- GaAs (space group F-43m), Ge on As's site at the As core of the 30° Shockley partial, Burgers vector 1/6⟨112⟩, line along ⟨110⟩, glide plane (111), core structure: glide set, with its core atoms paired along the line, one defect per 16.0 Å of line: r2SCAN (remark: this method missed its lab check in Si; includes the potential of a charged line, which depends on the cell) binding energy to the dislocation (positive if they attract, Fermi level 0.1 eV above the valence band) 0.61 eV, binding energy to the dislocation (positive if they attract, Fermi level 0.65 eV above the valence band) 0.61 eV
- indium phosphide (InP) (space group F-43m), beryllium on the indium sublattice at the In-core Lomer dislocation, Burgers vector 1/2⟨110⟩, line along ⟨110⟩, glide plane (001), core structure: 5/7 ring, one defect per 16.7 Å of line: r2SCAN (remark: this method missed its lab check in Si; includes the potential of a charged line, which depends on the cell; the crystal between the cell's cores is strongly sheared) binding energy to the dislocation (positive if they attract, Fermi level at mid-gap, charge +1 at the core and -1 in the bulk) 0.61 eV, binding energy to the dislocation (positive if they attract, charge -1) 0.11 eV
- silicon carbide (SiC) (space group P63mc), B_Si at an a-type edge threading dislocation, 4H polytype, b = 1/3⟨11-20⟩, line direction [0001], slip plane (1-100), lowest-energy core found, defect spacing 10.1 Å along the line: HSE06 on r2SCAN geometries (remark: the same calculation in r2SCAN missed its lab check in Si; the core shifts or is rebuilt, so it depends on the defects' spacing; may not be converged with the cell's size; a better reconstructed core would probably bind less) binding energy to the dislocation (positive if they attract, Fermi level 0.97 eV above the valence band) 2.78 eV, binding energy to the dislocation (positive if they attract, Fermi level 1.89 eV above the valence band) 2.39 eV
- zinc telluride (ZnTe) (space group F-43m), interstitial Na at the perfect screw dislocation, b = 1/2⟨110⟩, u = ⟨110⟩, minimum-energy core found, linear defect density of one per 17.3 Å: r2SCAN (remark: this method missed its lab check in Si; the core shifts or is rebuilt, so it depends on the defects' spacing) binding energy to the dislocation (positive if they attract, Fermi level 0.12 eV above the valence band) 0.76 eV, binding energy to the dislocation (positive if they attract, Fermi level 1.45 eV above the valence band) 1.36 eV